Computed values

C2H4O3(aq) ⇌ H⁺(aq) + C2H3O3⁻(aq) (ligand, in any protonation state: glycolate) was studied in ωB97M-V/SMD//B3LYP-D4 with 12 explicit outer waters plus a DLPNO-CCSD(T) correction found without them (remark: the method's mean absolute error on like measurements is 1.0 log units), where its pKa (25 °C) equals 3.9.
Within ωB97M-V/SMD//B3LYP-D4 with 12 explicit outer waters plus a DLPNO-CCSD(T) correction found without them, the aqueous equilibrium C6H9NO6 ⇌ C6H8NO6⁻ + H⁺ (ligand, in any protonation state: nitrilotriacetate) (remark: the method's mean absolute error on like measurements is 1.0 log units; a structure keeps a stray imaginary mode) is found to have a pKa (25 °C) of 1.7.
Within LC-ωPBE-D3(BJ)/SMD//B3LYP-D4 with no outer waters and a literature proton hydration energy, the reaction [ReO3(OH)(H2O)](aq) ⇌ [ReO4]⁻(aq) + H2O + H⁺(aq) (remark: the same calculation in ωB97M-V/SMD missed its lab check; the method's mean absolute error on like measurements is 4.1 log units) is found to have a pKa (25 °C) of -9.4.
the reaction [Ti(C2O4)(OH)2(H2O)2](aq) ⇌ [Ti(C2O4)(OH)3(H2O)]⁻(aq) + H⁺(aq) (ligand, in any protonation state: oxalate) was studied in PBE0-D3(BJ)/SMD//B3LYP-D4 with no outer waters and a literature proton hydration energy (remark: the same calculation in ωB97M-V/SMD missed its lab check; the method's mean absolute error on like measurements is 4.1 log units), where its pKa (25 °C) equals 1.5.
Within DLPNO-CCSD(T)/CBS//B3LYP-D4 plus ωB97M-V/SMD solvation with no outer waters and a literature proton hydration energy, the deprotonation of [Pd(C2H3N3)(H2O)3]²⁺ in water to give [Pd(C2H3N3)(OH)(H2O)2]⁺ and H⁺ (ligand, in any protonation state: 1,2,4-triazole) (remark: the same calculation in ωB97M-V/SMD missed its lab check; the method's mean absolute error on like measurements is 4.4 log units) is found to have a pKa (25 °C) of 0.2.
Within LC-ωPBE-D3(BJ)/SMD//B3LYP-D4 with no outer waters and a literature proton hydration energy, the reaction [NbOF2(OH)(H2O)2](aq) ⇌ [NbOF2(OH)2(H2O)]⁻(aq) + H⁺(aq) (remark: the same calculation in ωB97M-V/SMD missed its lab check; the method's mean absolute error on like measurements is 4.1 log units) is found to have a pKa (25 °C) of 5.1.
Within LC-ωPBE-D3(BJ)/SMD//B3LYP-D4 with no outer waters and a literature proton hydration energy, the acid dissociation equilibrium [Ga(C6H5N3)(H2O)5]³⁺ ⇌ [Ga(C6H5N3)(OH)(H2O)4]²⁺ + H⁺ in water (ligand, in any protonation state: benzotriazole) (remark: the same calculation in ωB97M-V/SMD missed its lab check; the method's mean absolute error on like measurements is 4.1 log units) is found to have a pKa (25 °C) of -1.1.
Within ωB97M-V/C-PCM//B3LYP-D4 with no outer waters and a literature proton hydration energy, the aqueous equilibrium [NbO(C3H2O4)(OH)(H2O)2] ⇌ [NbO(C3H2O4)(OH)2(H2O)]⁻ + H⁺ (ligand, in any protonation state: malonate) (remark: the same calculation in ωB97M-V/SMD missed its lab check) is found to have a pKa (25 °C) of -4.3.
H⁺ dissociation from aqueous [Co(C6H5O7)(H2O)3]⁻ to form [Co(C6H5O7)(OH)(H2O)2]²⁻ (ligand, in any protonation state: citrate) was studied in ωB97M-V/C-PCM//B3LYP-D4 with no outer waters and a literature proton hydration energy (remark: the same calculation in ωB97M-V/SMD missed its lab check), where its pKa (25 °C) equals 13.2.
Within ωB97M-V/SMD//B3LYP-D4 with 12 explicit outer waters plus a DLPNO-CCSD(T) correction found without them, the deprotonation of [Rh(OH)(H2O)5]²⁺ in water to give [Rh(OH)2(H2O)4]⁺ and H⁺ (remark: the same calculation in ωB97M-V/SMD missed its lab check; the method's mean absolute error on like measurements is 1.9 log units) is found to have a pKa (25 °C) of 4.2.
Within PBE0-D3(BJ)/SMD//B3LYP-D4 with no outer waters and a literature proton hydration energy, the aqueous equilibrium [Pd(OH)4(H2O)2] ⇌ [Pd(OH)5(H2O)]⁻ + H⁺ (remark: the same calculation in ωB97M-V/SMD missed its lab check; the method's mean absolute error on like measurements is 4.1 log units) is found to have a pKa (25 °C) of 7.3.
the loss of H⁺ and H2O from [Cr(H2O)6]²⁺ to give [Cr(OH)(H2O)4]⁺ in aqueous solution was studied in LC-ωPBE-D3(BJ)/SMD//B3LYP-D4 with no outer waters and a literature proton hydration energy (remark: the same calculation in ωB97M-V/SMD missed its lab check; the method's mean absolute error on like measurements is 4.1 log units), where its pKa (25 °C) equals 6.9.
Within ωB97M-V/SMD//B3LYP-D4 with no outer waters and a literature proton hydration energy, the acid dissociation equilibrium [Ga(C3H4N2)(H2O)5]³⁺ ⇌ [Ga(C3H4N2)(OH)(H2O)4]²⁺ + H⁺ in water (ligand, in any protonation state: pyrazole) (remark: this method missed its lab check; the method's mean absolute error on like measurements is 4.1 log units) is found to have a pKa (25 °C) of -4.5 and a standard free energy of reaction (ΔG°_r, 25 °C) of -25.9 kJ/mol.
the deprotonation of [Ce(H3SiO4)(H2O)7]²⁺ in water to give [Ce(H3SiO4)(OH)(H2O)6]⁺ and H⁺ (ligand, in any protonation state: silicate) was studied in ωB97M-V/C-PCM//B3LYP-D4 with no outer waters and a literature proton hydration energy (remark: the same calculation in ωB97M-V/SMD missed its lab check), where its pKa (25 °C) equals 6.4.
Within ωB97M-V/SMD//B3LYP-D4 with 12 explicit outer waters, the deprotonation of [Cu(C2H3N3)(H2O)5]²⁺ in water to give [Cu(C2H2N3)(H2O)5]⁺ and H⁺ (ligand, in any protonation state: 1,2,4-triazole) (remark: this method missed its lab check; the method's mean absolute error on like measurements is 1.6 log units) is found to have a pKa (25 °C) of 4.8 and a standard free energy of reaction (ΔG°_r, 25 °C) of 27.2 kJ/mol.
Within r²SCAN-D4/SMD//B3LYP-D4 with no outer waters and a literature proton hydration energy, the deprotonation of [Ru(OH)(H2O)5]²⁺ in water to give [Ru(OH)2(H2O)4]⁺ and H⁺ (remark: the same calculation in ωB97M-V/SMD missed its lab check; the method's mean absolute error on like measurements is 4.0 log units) is found to have a pKa (25 °C) of -0.9.
Within DLPNO-CCSD(T)/CBS//B3LYP-D4 plus ωB97M-V/SMD solvation with no outer waters and a literature proton hydration energy, the reaction [Cd(OH)2(H2O)3](aq) ⇌ [Cd(OH)3(H2O)]⁻(aq) + H2O + H⁺(aq) (remark: the same calculation in ωB97M-V/SMD missed its lab check; the method's mean absolute error on like measurements is 4.4 log units) is found to have a pKa (25 °C) of 14.3.
Within r²SCAN-D4/SMD//B3LYP-D4 with no outer waters and a literature proton hydration energy, the reaction [Ni(C2O4)(H2O)4](aq) ⇌ [Ni(C2O4)(OH)(H2O)3]⁻(aq) + H⁺(aq) (ligand, in any protonation state: oxalate) (remark: the same calculation in ωB97M-V/SMD missed its lab check; the method's mean absolute error on like measurements is 4.0 log units) is found to have a pKa (25 °C) of 13.0.
the acid dissociation equilibrium [In(C2H8N2)(H2O)4]³⁺ ⇌ [In(C2H8N2)(OH)(H2O)3]²⁺ + H⁺ in water (ligand, in any protonation state: ethylenediamine) was studied in r²SCAN-D4/SMD//B3LYP-D4 with 12 explicit outer waters (remark: the same calculation in ωB97M-V/SMD missed its lab check; the method's mean absolute error on like measurements is 2.6 log units), where its pKa (25 °C) equals 2.1.
the reaction [NbF4(OH)(H2O)](aq) ⇌ [NbOF4(H2O)]⁻(aq) + H⁺(aq) was studied in PBE0-D3(BJ)/SMD//B3LYP-D4 with 12 explicit outer waters (remark: the same calculation in ωB97M-V/SMD missed its lab check; the method's mean absolute error on like measurements is 2.2 log units; a species often fell apart among outer waters), where its pKa (25 °C) equals -3.8.
Within PBE0-D3(BJ)/SMD//B3LYP-D4 with 12 explicit outer waters, the aqueous equilibrium [CuF3(H2O)3]⁻ ⇌ [CuF3(OH)(H2O)]²⁻ + H2O + H⁺ (remark: the same calculation in ωB97M-V/SMD missed its lab check; the method's mean absolute error on like measurements is 2.2 log units) is found to have a pKa (25 °C) of 7.6.
the deprotonation of [Cr(H2PO4)(H2O)5]²⁺ in water to give [Cr(HPO4)(H2O)5]⁺ and H⁺ (ligand, in any protonation state: phosphate) was studied in ωB97M-V/SMD//B3LYP-D4 with 12 explicit outer waters (remark: this method missed its lab check; the method's mean absolute error on like measurements is 1.6 log units), where its pKa (25 °C) equals -1.1 and its standard free energy of reaction (ΔG°_r, 25 °C) equals -6.5 kJ/mol.
the deprotonation of [Sn(NH3)2(H2O)2]²⁺ in water to give [Sn(NH3)2(OH)(H2O)]⁺ and H⁺ was studied in PBE0-D3(BJ)/SMD//B3LYP-D4 with no outer waters and a literature proton hydration energy (remark: the same calculation in ωB97M-V/SMD missed its lab check; the method's mean absolute error on like measurements is 4.1 log units), where its pKa (25 °C) equals 3.3.
Within ωB97M-V/SMD//B3LYP-D4 with 12 explicit outer waters plus a DLPNO-CCSD(T) correction found without them, the deprotonation of [In(C2H4NO2)(H2O)4]²⁺ in water to give [In(C2H4NO2)(OH)(H2O)3]⁺ and H⁺ (ligand, in any protonation state: glycinate) (remark: the same calculation in ωB97M-V/SMD missed its lab check; the method's mean absolute error on like measurements is 1.9 log units) is found to have a pKa (25 °C) of 3.7.